Calculations on Pca2₁ HfO2 with 12.5% In on cation sites, compensated by vacancies on 3.12% of O sites (stress-free, one quasi-random Hf28In4O62 cell, uniform polarization reversal with oxygen crossing the cation planes, through Pbcm) with HSE06 on r²SCAN+rVV10 geometries yield a calculated band gap (at the transition state) of 4.66 eV.
Calculations on the layered hexagonal polymorph of GaN (kept unbuckled) with scandium on 50% of all metal sites and every other basal plane left dopant-free (stress-free, Ga24Sc24N48 cell) with DFT-r2SCAN (remark: the same calculation in HSE06 missed its lab check) yield a calculated band gap (counting any defect levels) of 0.82 eV.
With HSE06 on r²SCAN+rVV10 geometries, we obtain for Pca2₁ ZrO2 with 6.25% Y on cation sites, compensated by vacancies on 1.56% of O sites ((001) film at +1% biaxial strain, one quasi-random Zr30Y2O63 cell) (remark: not checked against measurements) a calculated band gap (counting any defect levels) of 4.82 eV.
Calculations on the 180° domain wall on the (110) plane in tetragonal PbTiO3 (held at its room-temperature lattice) with HSE06 on r²SCAN+rVV10 geometries (remark: not checked against measurements) yield a calculated band gap (of a single domain, on the supercell's k-mesh) of 2.91 eV, a calculated band gap (with the walls, on the supercell's k-mesh) of 2.91 eV, a valence band edge relative to a single domain's of -0.04 eV and a conduction band edge relative to a single domain's of -0.04 eV.
With DFT-PBEsol, we obtain for (La, Mo) co-doped monoclinic ZrO2 (P21/c) with 6.25% La and 3.12% Mo on the cation sites (stress-free, one quasi-random Zr29La2MoO64 cell) (remark: not checked against measurements) a calculated band gap (counting any defect levels) of 1.94 eV.
With r²SCAN+rVV10, we obtain for antipolar orthorhombic (Pbca) Hf0.5Zr0.5O2 doped with 18.8 cat.% Sb, charge-compensated by oxygen vacancies on 4.69% of the O sites (stress-free, one quasi-random Hf13Zr13Sb6O61 cell) (remark: not checked against measurements; the antipolar phase is strongly distorted) a calculated band gap (counting any defect levels) of 2.25 eV.
With r²SCAN+rVV10, we obtain for Pca2₁ HfO2 with 6.25% Ba on cation sites, compensated by vacancies on 3.12% of O sites ((001) film at 0% biaxial strain, one quasi-random Hf30Ba2O62 cell) (remark: not checked against measurements) a calculated band gap (counting any defect levels) of 4.37 eV.
Calculations on rock salt AlN with Zn on 16.7% of the cation sites and Ti on 16.7% of the cation sites (stress-free, one quasi-random Al32Zn8Ti8N48 cell) with HSE06 on r²SCAN+rVV10 geometries (remark: this method missed its lab check) yield a calculated band gap (counting any defect levels) of 1.95 eV.
With optB86b-vdW, we obtain for a 5-layer stack of WS2 in AbA CaC BcB CaC AbA stacking (sites lettered from the bottom, anions in capitals) (remark: not checked against measurements) a calculated band gap of 1.11 eV.
Calculations on the 180° domain wall on (110) in polar orthorhombic (Pca21) Hf0.75Zr0.25O2 (a twin that exchanges a and b, by the operation (b,a,-c), cations ordered with one Zr in each 12-atom cell) with r²SCAN+rVV10 (remark: not checked against measurements) yield a calculated band gap (of a single domain, on the supercell's k-mesh) of 4.71 eV, a calculated band gap (with the walls, on the supercell's k-mesh) of 4.47 eV, a valence band edge relative to a single domain's of 0.18 eV and a conduction band edge relative to a single domain's of -0.05 eV.
With r²SCAN+rVV10, we obtain for polar orthorhombic (Pca21) Hf0.5Zr0.5O2 with Ce on 12.5% of the cation sites (stress-free, one quasi-random Hf14Zr14Ce4O64 cell) (remark: not checked against measurements) a calculated band gap (counting any defect levels) of 2.30 eV.
With HSE06 on r²SCAN+rVV10 geometries, we obtain for rutile TiO2 with 1 La for Ti and 1 Sb for Ti in 8 formula units (lowest arrangement found, stress-free, space group C2) (remark: not checked against measurements; the rutile cell is partly reconstructed; functionals give different forms of the rutile cell) a calculated band gap of 3.87 eV.
With r²SCAN+rVV10, we obtain for the 180° domain wall on the (31-40) plane in wurtzite AlP (an IDB* with a kink every 3½ cells, whose step moves those kinks, at +3% biaxial strain across the polar axis) (remark: not checked against measurements; small changes of the gap are unreliable) a calculated band gap (of a single domain, on the supercell's k-mesh) of 1.98 eV, a calculated band gap (with the walls, on the supercell's k-mesh) of 1.91 eV, a valence band edge relative to a single domain's of 0.07 eV and a conduction band edge relative to a single domain's of 0.00 eV.
Calculations on Pb-substituted m-phase Hf0.5Zr0.5O2 (P21/c) with a Pb cation fraction of 9.38% and a compensating O-vacancy fraction of 4.69% (stress-free, one quasi-random Zr15Hf14Pb3O61 cell) with DFT (LDA) (remark: not checked against measurements) yield a calculated band gap (counting any defect levels) of 2.85 eV.
With r²SCAN+rVV10, we obtain for layered hexagonal (held flat) GaN with Ti on 18.8% of the cation sites and compensating vacancies on 6.25% of the cation sites (stress-free, one quasi-random Ga36Ti9N48 cell) (remark: the same calculation in HSE06 missed its lab check) a calculated band gap (counting any defect levels) of 1.97 eV.
Calculations on charge-compensated Gd/Ce co-doped polar orthorhombic Hf0.5Zr0.5O2 (Pca2_1) with Gd on 6.25% and Ce on 3.12% of cation sites and vacancies on 1.56% of O sites (stress-free, one quasi-random Zr15Hf14Gd2CeO63 cell, uniform polarization reversal with the polar and spacer layers swapping roles) with HSE06 on r²SCAN+rVV10 geometries (remark: 4f levels left out) yield a calculated band gap (at the transition state) of 3.87 eV.
Calculations on Gd-substituted m-phase HfO2 (P21/c) with a Gd cation fraction of 12.5% and a compensating O-vacancy fraction of 3.12% (stress-free, one quasi-random Hf28Gd4O62 cell) with DFT-r2SCAN (remark: not checked against measurements; 4f levels left out) yield a calculated band gap (counting any defect levels) of 4.26 eV.
Calculations on t-HfO2:Al (P42/nmc) with 6.25% Al on the cation sublattice and 1.56% charge-compensating V_O on the O sublattice (clamped to the polar phase's (111) plane at -3% biaxial strain, in its own lowest orientation, one quasi-random Hf30Al2O63 cell) with HSE06 on r²SCAN+rVV10 geometries (remark: not checked against measurements; the tetragonal cell is distorted, and is tetragonal only on average) yield a calculated band gap (counting any defect levels) of 5.88 eV.
Calculations on zinc and zirconium co-doped AlN, rocksalt phase, at 12.5% and 12.5% of the cation sites, respectively (stress-free, one quasi-random Al36Zn6Zr6N48 cell) with HSE06 on r²SCAN+rVV10 geometries (remark: this method missed its lab check) yield a calculated band gap (counting any defect levels) of 2.58 eV.
With DFT (LDA), we obtain for ZrO2 in space group Pca2₁ (No. 29) ((111) film at +2% biaxial strain) (remark: not checked against measurements) a calculated band gap of 3.86 eV.
With DFT-HSE06, we obtain for tetragonal (P42/nmc) HfO2 with Mo on 12.5% of the cation sites and compensating vacancies on 6.25% of the cation sites (stress-free, one quasi-random Hf26Mo4O64 cell) (remark: not checked against measurements; the tetragonal cell is distorted, and is tetragonal only on average) a calculated band gap (counting any defect levels) of 3.57 eV.
With HSE06 on r²SCAN+rVV10 geometries, we obtain for monoclinic (P21/c) ZrO2 with Pb on 6.25% of the cation sites and compensating vacancies on 3.12% of the O sites (stress-free, one quasi-random Zr30Pb2O62 cell) (remark: not checked against measurements) a calculated band gap (counting any defect levels) of 3.97 eV.
Calculations on NaCl-type ZnO with Mg substituting 25% of the cations (stress-free, one quasi-random Zn36Mg12O48 cell) with DFT-r2SCAN (remark: the same calculation in HSE06 missed its lab check) yield a calculated band gap (counting any defect levels) of 2.16 eV.
With DD-PBE0 on r²SCAN+rVV10 geometries, we obtain for perovskite SrTiO3 with 1 Zr for Ti in 4 formula units ((111) film at 0% biaxial strain, space group P1) (remark: not checked against measurements; for one orientation of the dopants) a calculated band gap of 3.85 eV.
Calculations on gallium and fluorine co-doped monoclinic ZrO2 (P21/c) with cation-site and anion-site dopant fractions of 3.12% and 1.56% respectively (stress-free, one quasi-random Zr31GaO63F cell) with DFT-r2SCAN (remark: not checked against measurements) yield a calculated band gap (counting any defect levels) of 4.15 eV.
Calculations on t-ZrO2:Ca (P42/nmc) with 3.12% Ca on the cation sublattice and 1.56% charge-compensating V_O on the O sublattice (clamped to the polar phase's (111) plane at -2% biaxial strain, in its own lowest orientation, one quasi-random Zr31CaO63 cell) with DFT (LDA) (remark: not checked against measurements) yield a calculated band gap (counting any defect levels) of 3.87 eV.
Calculations on antipolar orthorhombic (Pbca) Hf0.5Zr0.5O2 doped with 9.38 cat.% Ni, charge-compensated by oxygen vacancies on 4.69% of the O sites (stress-free, one quasi-random Zr15Hf14Ni3O61 cell) with HSE06 on r²SCAN+rVV10 geometries (remark: not checked against measurements; an electronic state is unsure) yield a calculated band gap (counting any defect levels) of 3.92 eV.
With r²SCAN+rVV10, we obtain for rock salt GaN with Zn on 25% of the cation sites and Hf on 25% of the cation sites (stress-free, one quasi-random Ga24Zn12Hf12N48 cell) (remark: the same calculation in HSE06 missed its lab check) a calculated band gap (counting any defect levels) of 1.96 eV.
With HSE06 on r²SCAN+rVV10 geometries, we obtain for wurtzite Al0.67Sc0.33N with germanium substituted on 6.25% of cation sites and a compensating cation-vacancy concentration of 2.08% of cation sites (stress-free, one quasi-random Al28Sc16Ge3N48 cell, uniform polarization reversal through the layered hexagonal structure) a calculated band gap (at the transition state) of 3.23 eV.
With DFT-PBEsol, we obtain for t-ZrO2:Mg (P42/nmc) with 6.25% Mg on the cation sublattice and 3.12% charge-compensating V_O on the O sublattice (stress-free, one quasi-random Zr30Mg2O62 cell) (remark: not checked against measurements) a calculated band gap (counting any defect levels) of 3.98 eV.
Calculations on wurtzite GaN with Lu on 41.7% of the cation sites (stress-free, one quasi-random Ga28Lu20N48 cell, lowest unconstrained path found for polarization reversal in 48 formula units) with HSE06 on r²SCAN+rVV10 geometries yield a calculated band gap (at the transition state) of 2.65 eV.
With DFT-r2SCAN, we obtain for non-polar orthorhombic (Pbcn) HfO2 with Gd on 3.12% of the cation sites and Ta on 3.12% of the cation sites (stress-free, one quasi-random Hf30GdTaO64 cell) (remark: not checked against measurements; 4f levels left out) a calculated band gap (counting any defect levels) of 4.82 eV.